{"compound": "BiPTe3", "space_group": "R3m, no. 160", "method": "PET-OMAD-S+D3(BJ) (machine-learned potential)", "volume [Å3/atom]": 26.8}
{"compound": "SrLi6Zn4", "space_group": "P-6m2, no. 187", "method": "HSE06", "calculated band gap Eg [eV]": 0.00}
{"compound": "Ge2Bi2S5", "space_group": "Cm, no. 8", "method": "MACE-MPA-0 (machine-learned potential)", "formation energy [eV atom⁻¹]": -0.27}
{"compound": "C2H6N10O2", "space_group": "P-1, no. 2", "method": "HSE06+D3", "calculated Eg (direct) [eV]": 4.743}
{"compound": "MgPb4S4Se", "space_group": "R3m, no. 160", "method": "PET-OMAD-S (machine-learned potential)", "remark": "without LO-TO splitting", "top zone-centre optical mode [1/cm]": 277}
{"compound": "Ta6VCrMn8", "space_group": "I4/mmm, no. 139", "method": "PBEsol", "formation energy [eV atom⁻¹]": -0.20}
{"compound": "SrZn2PbTe4", "space_group": "P2/m, no. 10", "method": "HSE06", "remark": "doubtful: the gap is so narrow that the bands may be crossed or inverted", "calculated Eg (direct) [eV]": 0.911}
{"compound": "BeCu2SnSe4", "space_group": "Aem2", "method": "r2SCAN", "density of states within about 0.4 eV of the Fermi energy [states/eV per atom]": 0.239, "E − E(I-4 ordering) [meV atom⁻¹]": 71.57}
{"compound": "Zr2IrRu3", "space_group": "R-3m", "system": "+0.75% biaxial strain in the (0001) plane", "method": "r2SCAN", "remark": "doubtful: the average over energy may be far from the value at the Fermi level itself, and can even change the other way", "density of states within about 0.2 eV of the Fermi energy [states/eV per atom]": 1.097}
{"compound": "HfZrSi2O8", "space_group": "P-42m", "method": "HSE06", "calculated Eg (direct) [eV]": 4.324, "median of the optical transition energies [eV]": 11.38}
{"compound": "SrCaO2", "space_group": "P-3m1, no. 164", "system": "P-3m1 configuration, 12% heteroatomic pairs", "method": "SCAN", "remark": "doubtful: it includes the strain energy of another functional's geometry", "formation energy [eV atom⁻¹]": -3.02}
{"compound": "Ta5MoSi8", "space_group": "Amm2, no. 38", "method": "PBEsol", "formation energy [eV atom⁻¹]": -0.45}
{"compound": "CaCuTe2", "space_group": "P4/mmm, no. 123", "method": "PBEsol", "calculated band gap Eg [eV]": 0.00}
{"compound": "C8H21NO4S", "space_group": "P-1, no. 2", "method": "HSE06+D3(BJ)", "calculated Eg (direct) [eV]": 7.718}
{"compound": "C13H9BrN2O2Se", "space_group": "P21/c, no. 14", "method": "rVV10", "bulk modulus [GPa]": 15}
{"compound": "BaZnBi2", "space_group": "I4/mmm, no. 139", "method": "vdW-DF2", "density of states within about 0.2 eV of the Fermi energy [states/eV per atom]": 0.196}
{"compound": "Fe2Co2Ni3", "space_group": "Cmmm, no. 65", "method": "r2SCAN+rVV10", "remark": "doubtful: it includes the strain energy of another functional's geometry", "formation energy [eV atom⁻¹]": -0.03}
{"compound": "InBr (indium(I) bromide)", "space_group": "Cmcm, no. 63", "system": "-4.5% (010) biaxial strain", "method": "PET-OMAD-S+D3(BJ) (machine-learned potential)", "elastic strain energy [meV atom⁻¹]": 18.35, "mean in-plane stress σ∥ (positive = tensile) [GPa]": -2.169}
{"compound": "TiS2 (titanium disulfide)", "space_group": "P42/nmc, no. 137", "method": "LDA", "calculated Eg (direct) [eV]": 1.460}
{"compound": "ZrCd2Sb", "space_group": "I-4m2", "method": "PET-OMAD-S (machine-learned potential)", "formation energy [eV atom⁻¹]": -0.21}
{"compound": "C8H7NTe2", "space_group": "P21", "method": "r2SCAN+D4", "calculated band gap Eg [eV]": 0.62}
{"compound": "BiH3", "space_group": "Ama2", "method": "CHGNet 0.3.0+D3(BJ) (machine-learned potential)", "remark": "doubtful: it relaxed to a cell whose proportions differ from the given one's by over 8%", "volume [Å3/atom]": 12.5}
{"compound": "ScPtAu2", "space_group": "P4/mmm, no. 123", "method": "PBEsol", "remark": "without LO-TO splitting", "top zone-centre optical mode [1/cm]": 216}
{"compound": "PbHfSe3", "space_group": "Amm2", "method": "PET-MAD-S 1.6 (machine-learned potential)", "lowest optical phonon frequency at Γ (imaginary shown as negative) [1/cm]": -40.62}